DFT results

HgAgPd4Y (Cmmm) was studied in r²SCAN, where its E_form equals -0.55 eV/atom.